a-InGaZnO4 (cooling rate 3 K/ps), O atom (neighbours Ga at 1.80 Å (which has 4 O), Zn at 1.94 Å (4 O), Zn at 1.99 Å (5 O); 3.3 Å from the defect) at an O vacancy (charge 0; the missing O was bonded to 2 In, 1 Ga and 1 Zn; nearest metals Ga at 1.5 Å, Zn at 1.8 Å, In at 2.0 Å, In at 2.5 Å and Zn at 3.3 Å); HSE06 ΔSCF on r2SCAN geometries (remark: not checked against measurements; a learned potential made the glass); ΔBE(O 1s) relative to the O mean in the defect-free film: -0.29 eV